Calculated properties

An O atom (of a hydroxyl; neighbours Ga at 1.95 Å (which has 5 O), In at 2.14 Å (6 O); H at 0.982 Å; 0.98 Å from the defect) at interstitial H (charge +1; as a hydroxyl; nearest metals Ga at 2.3 Å, Ga at 2.7 Å, In at 2.8 Å, Zn at 2.9 Å and In at 3.0 Å) in a-InGaZnO4 obtained at a quenching rate of 3 K ps⁻¹ (broadening of 1 eV, energy axis shifted so the ZnO peak matches experiment) was studied in r2SCAN with a full core hole (remark: such values missed their lab check; a learned potential made the glass; includes a lasting rearrangement of the glass), where its O K-edge absorption threshold (taken at a cross-section of 0.25 Mb) equals 533.42 eV, its center of mass of the O K-edge XAS spectrum between 528 and 548 eV equals 539.64 eV, its photon energy of the 1st of 2 absorption maxima at the oxygen K edge equals 535.8 eV and its hν at the 2nd of 2 O K-edge absorption maxima equals 538.4 eV.